Q: What does r²SCAN give for CuAu3Ag6 (C2)?
A: The average distance from Au to its 12 nearest neighbors is 2.884 Å and the average distance from Cu to its 12 nearest neighbors is 2.856 Å.

Task: estimate the r²SCAN result for TiRh₂Au₆ (Immm, no. 71).
Answer: average distance from Au to its 12 nearest neighbors 2.861 Å